{"compound": "monoclinic Ba₃Sc₂Bi₄", "space_group": "C2/m", "system": "(100) in-plane biaxial strain of +1.5%, no out-of-plane cell relaxation", "method": "HSE", "calculated smallest direct gap [eV]": 0.973}